First-principles data

compound, symmetry, case, theory, remark, highest zone-center phonon [cm⁻¹]
Ag2SnGeBr6, R3, "uniaxial [0001] strain of -4.5%, laterally clamped", DFT-PBEsol, without LO-TO splitting, 158